Simulation summary

Calculations on SrMg4(1 1 0) (I4/m) (t_film = 15.2 Å) with r2SCAN meta-GGA yield a surface energy of 0.7 J/m².
With r2SCAN meta-GGA, we obtain for AuAgSn2(0 0 1) (P2_1/m) (t_film = 21.1 Å) a surface energy of 0.5 J/m².
With SCAN+rVV10, we obtain for CrAsTe(1 0 0) (Pca2_1) (t_film = 6.3 Å) (remark: doubtful: it includes the strain energy of another functional's geometry) a surface energy of 0.8 J/m².
Calculations on SrScAs(1 0 0) (P4/nmm) (t_film = 19.1 Å) with MS-B86bl (remark: doubtful: it includes the strain energy of another functional's geometry) yield a surface energy of 0.7 J/m².
With optB88-vdW, we obtain for V3B3C(0 0 1) (Cmcm) (t_film = 4.4 Å) (remark: doubtful: it includes the strain energy of another functional's geometry) a surface energy of 3.7 J/m².
Calculations on Mg4Cu5Zn(1 1 0) (P4/mmm) (t_film = 6.5 Å) with SevenNet-0 (machine-learned potential) yield a surface energy of 0.9 J/m².
With r2SCAN+SOC, we obtain for CaLaSe2(0 0 1) (I4_1/amd) (t_film = 17.8 Å) (remark: doubtful: it includes the strain energy of another functional's geometry) a surface energy of 0.5 J/m².
Calculations on Zr2Pt3Si4(1 1 0) (Cmce) (t_film = 10.1 Å) with mBEEF (remark: doubtful: it includes the strain energy of another functional's geometry) yield a surface energy of 1.5 J/m².
With DFT (PBEsol), we obtain for TiCoPtGa(1 0 0) (I-4m2) (t_film = 7.7 Å) a surface energy of 2.4 J/m².
Calculations on TaMoN(11-20) (R3m) (t_film = 5.9 Å) with r2SCAN meta-GGA yield a surface energy of 2.6 J/m².
With SevenNet-0 (machine-learned potential), we obtain for Sr2ScNbO6(0 1 0) (P2_1/c) (t_film = 8.5 Å) a surface energy of 1.0 J/m².
With r2SCAN meta-GGA, we obtain for Ti2GeN(11-20) (R-3m) (t_film = 7.5 Å) a surface energy of 1.8 J/m².
With r2SCAN+SOC, we obtain for Pd4As(0 0 1) (P-42_1c) (t_film = 8.5 Å) (remark: doubtful: it includes the strain energy of another functional's geometry) a surface energy of 1.5 J/m².
Calculations on Ti2NiAs(0 0 1) (P2_1/m) (t_film = 13.1 Å) with MACE-MPA-0 (machine-learned potential) yield a surface energy of 1.6 J/m².
Calculations on B5PAs3Sb(11-20) (R3m) (t_film = 5.1 Å) with DFT (PBEsol) yield a surface energy of 1.5 J/m².
With HSE12s, we obtain for the (110) surface of Sr2P2O7 (C2/m) (5.7 Å film) (remark: doubtful: it includes the strain energy of another functional's geometry) a surface energy of 0.7 J/m².
With HSE06 hybrid DFT, we obtain for Cu3SbTe4(1 1 0) (Pmn2_1) (t_film = 11.1 Å) (remark: doubtful: it includes the strain energy of another functional's geometry) a surface energy of 0.3 J/m².
With MACE-MPA-0 (machine-learned potential), we obtain for the (100) surface of InTaO4 (Cmmm) (16.9 Å film) a surface energy of 1.7 J/m².
With DFT (PBEsol), we obtain for ScZrN2(11-20) (R-3m) (t_film = 6.4 Å) a surface energy of 3.0 J/m².
With PET-OMAD-S (machine-learned potential), we obtain for potassium monophosphide(1 0 0) (P2_12_12_1) (t_film = 12.0 Å) a surface energy of 0.4 J/m².
Calculations on VW2Si6(1 1 0) (I4/mmm) (t_film = 4.5 Å) with HSE06 hybrid DFT (remark: doubtful: it includes the strain energy of another functional's geometry) yield a surface energy of 2.4 J/m².
With DFT (PBEsol), we obtain for the (110) surface of RaF2 (Fm-3m) (6.7 Å film) a surface energy of 0.4 J/m².
With r2SCAN+SOC, we obtain for Sc2Pd3Sn2(11-20) (R3m) (t_film = 11.3 Å) (remark: doubtful: it includes the strain energy of another functional's geometry) a surface energy of 1.3 J/m².
With HSE06 hybrid DFT, we obtain for the (100) surface of BaFe2Si2 (I4/mmm) (8.1 Å film) (remark: doubtful: it includes the strain energy of another functional's geometry) a surface energy of -0.4 J/m².